HSE06 on r2SCAN geometries run on a-Ga-Zn-O (cation ratio Ga:Zn = 1:5), O atom (bonded to 1 Ga and 2 Zn; 3.69 Å from the defect) at an O vacancy holding one H (charge +1; as H on metal; the missing O was bonded to 5 Zn; nearest metals Zn at 1.9 Å, Zn at 2.3 Å, Zn at 2.3 Å, Zn at 2.4 Å and Zn at 2.7 Å) (remark: such values missed their lab check; a learned potential made the glass) finished: nuclear quadrupole coupling constant C_Q of ¹⁷O = 4.69 MHz
DFT (r2SCAN) run on V_O + H near the SiO2/Si(001) interface, in the amorphous SiO2, 0.5 Å away from interface 1 (remark: one site in one model; one charge is only metastable; the passivant doesn't stay bonded at the defect; its rebonding leaves an atom further out short of a bond; the same calculation in HSE06 missed its lab check) finished: (+3/+2) charge transition level above the Si VBM = -0.26 eV, (+3/+1) charge transition level above the Si VBM = -1.68 eV, (+2/+1) charge transition level above the Si VBM = -3.09 eV
ωB97X-D3(BJ) run on intermediate of the gas-phase ligand exchange Sc(Me-amd)Cp2 + AlCl3 → ScCp2Cl + Al(Me-amd)Cl2, singlet, with both the old and the new bonds; Me-amd: N,N'-dimethylacetamidinate finished: length of the Sc–N bond that is cleaved in the reaction = 2.27 Å, Sc-N Mayer bond order (bond broken by the reaction) = 0.48, length of the Al–Cl bond that is cleaved in the reaction = 2.20 Å, Al-Cl Mayer bond order (bond broken by the reaction) = 0.77, scandium–chlorine distance for the bond that the reaction forms = 2.61 Å, Mayer bond order of the new Sc–Cl bond made by the reaction = 0.53
r2SCAN+rVV10 on rescaled rev-vdW-DF2 geometries run on inward B diffusion at W(100), 1.2 B/nm², most stable site at depth ≤ 2.15 Å → most stable site at 2.15–4.3 Å depth (remark: not checked against measurements; a host atom moved far off its site; a lower route may have been missed) finished: overall activation energy (no ZPE) = 3.59 eV
DFT (r2SCAN) run on cubic BAs, H–Be defect pair (H_i–Be_B), charge 0, Cs symmetry, local vibrational mode: the 5th highest of 5, in a phonon gap (remark: its lab check passed, but had no case like this) finished: Δω_harm (H→D at the defect) = -7.3 cm^-1, harmonic H/D frequency ratio with the defect's H replaced by D = 1.021
r2SCAN molecular dynamics run on clean (-111) surface of monoclinic HfO2, one impact of a neutral 5 eV H atom, normal impact, in-plane distance from the aim point 0.80 Å for O (depth 1.2 Å) and 1.59 Å for Hf (depth 1.2 Å), sample at 0 K, depths referenced to the topmost host atom, negative outward (remark: the total energy wasn't well conserved; one trajectory, not a mean) finished: total kinetic energy of the slab atoms after 235.2 fs = 1.62 eV
RPBE at r2SCAN's lattice run on BN (F-43m, no. 216), N-on-B antisite, q = -1, point group Cs finished: ⟨d(N–N)⟩ over 2 N neighbors of the defect N = 1.463 Å
r2SCAN with half a core hole run on In-Ga-Zn oxide (amorphous, 2:1:3 metal atomic ratio), O atom (of a hydroxyl; neighbours Zn at 1.93 Å (which has 5 O), In at 2.10 Å (6 O); H at 0.973 Å; 0.97 Å from the defect) at interstitial H (charge +1; as a hydroxyl; nearest metals Zn at 2.6 Å, Ga at 2.8 Å, In at 2.8 Å, In at 2.8 Å and Ga at 2.9 Å), broadening = 1 eV, energy calibrated to expt. ZnO peak (remark: such values missed their lab check; a learned potential made the glass; includes a lasting rearrangement of the glass) finished: O K-edge absorption threshold (taken at a cross-section of 0.25 Mb) = 533.46 eV, centre of gravity of the oxygen K-edge X-ray absorption spectrum over 528–548 eV = 540.22 eV, energy of the 1st of 2 peaks in the oxygen K-edge X-ray absorption spectrum = 534.4 eV, O K-edge XAS peak position (peak 2 of 2) = 539.2 eV